First-principles data

According to r2SCAN+rVV10, BaSr₂PbSe₄ (Pmmm) has a net magnetic moment μ of 0.00 μB/atom.

According to r2SCAN meta-GGA, Th₂CN (P4/mmm) has a net magnetic moment μ of 0.00 μB/atom.

At the r2SCAN meta-GGA level, Ba₂MgCl₆ (Fm3̄m) shows a net magnetic moment μ of 0.00 μB/atom.

According to r2SCAN meta-GGA, NiSi₃P₄ (P4̄3m) has a net magnetic moment μ of 0.00 μB/atom.

At the r2SCAN meta-GGA level, OsBe4Si (P-6m2) shows a net magnetic moment μ of 0.00 μB/atom.

According to r2SCAN+rVV10, KSn₂Cl₅ (I4/mcm) has a net magnetic moment μ of 0.00 μB/atom.

According to r2SCAN+rVV10, K2Sr2Pd (P-3m1) has a net magnetic moment μ of 0.00 μB/atom.

According to r2SCAN meta-GGA, Li₅ZnAlSn (R3m) has a net magnetic moment μ of 0.00 μB/atom.

At the r2SCAN meta-GGA level, Li4Be3Si2 (P-6m2) shows a net magnetic moment μ of 0.00 μB/atom.

According to r2SCAN meta-GGA, LiZr₂S₄ (Fd3̄m) has a net magnetic moment μ of 0.00 μB/atom.

According to r2SCAN+rVV10, Cs2TlSb3O6 (C2) has a net magnetic moment μ of 0.00 μB/atom.

According to r2SCAN+rVV10, Li2MgSnSe4 (I-42m) has a net magnetic moment μ of 0.00 μB/atom.

At the DFT (PBEsol) level, Zr₃TiSb₂ (P4̄m2) shows a net magnetic moment μ of 0.00 μB/atom.

According to r2SCAN meta-GGA, BaCa3Hg4 (P4/mmm) has a net magnetic moment μ of 0.00 μB/atom.

According to r2SCAN meta-GGA, DyTl₂In₂ (Cmmm) (remark: 4f moments left out) has a net magnetic moment μ of 0.00 μB/atom.

At the r2SCAN+rVV10 level, BiSbCl2 (C2/m) shows a net magnetic moment μ of 0.00 μB/atom.

According to DFT (PBE), HfSeI₂ (C2/m) has a net magnetic moment μ of 0.00 μB/atom.

At the r2SCAN meta-GGA level, ScRu3Si2 (P6/mmm) (remark: the magnetic order is undecided) shows a net magnetic moment μ of 0.16 μB/atom.

According to r2SCAN meta-GGA, β-TaON (P21/c) has a net magnetic moment μ of 0.00 μB/atom.

At the r2SCAN meta-GGA level, YbPdSn2 (Cmcm) shows a net magnetic moment μ of 0.00 μB/atom.

According to r2SCAN meta-GGA, Ti₂VB₄ (Imm2) has a net magnetic moment μ of 0.00 μB/atom.

According to r2SCAN meta-GGA, Mg2B3C (Pmm2) has a net magnetic moment μ of 0.00 μB/atom.

According to vdW-DF-cx, K₂InBr₃ (Cmcm) has a net magnetic moment μ of 0.00 μB/atom.

According to r2SCAN+rVV10, PtBrF (P3m1) has a net magnetic moment μ of 0.00 μB/atom.

At the HSE06+D3 level, MoSeS (P6̄m2) shows a net magnetic moment μ of 0.00 μB/atom.

At the r2SCAN meta-GGA level, AuTh2N2 (I4/mmm) shows a net magnetic moment μ of 0.00 μB/atom.

At the r2SCAN meta-GGA level, RbP (P2₁2₁2₁) shows a net magnetic moment μ of 0.00 μB/atom.

According to r2SCAN meta-GGA, Hf7Zn (Cmm2) has a net magnetic moment μ of 0.00 μB/atom.

According to HSE06+D3, Bi₂S₂IBr (Pmm2) has a net magnetic moment μ of 0.00 μB/atom.

According to r2SCAN meta-GGA, LiMg₂Tl (Fm3̄m) has a net magnetic moment μ of 0.00 μB/atom.

According to r2SCAN meta-GGA, CaZr(BO₃)₂ (R3̄) has a net magnetic moment μ of 0.00 μB/atom.

According to r2SCAN meta-GGA, NaRe₃O₉ (P4/mmm) has a net magnetic moment μ of 0.00 μB/atom.